First-principles data

When B(Ga)-O(As) in zinc-blende gallium monoarsenide (F-43m, cubic) (charge +1, Cs symmetry, atom: the defect's O, with 1 B and 1 Ga as neighbours) is calculated with DFT-r2SCAN (remark: the structure may be metastable in r2SCAN), the bond angle B-O-Ga is 133 degrees.